Computed values

1. Rb3ReF8 [P63mc]: DFT (r2SCAN) Curie Weiss temperature 0.015 K
2. FeAsO4 (ferric arsenate) [Imma]: r2SCAN+U Curie Weiss temperature -231 K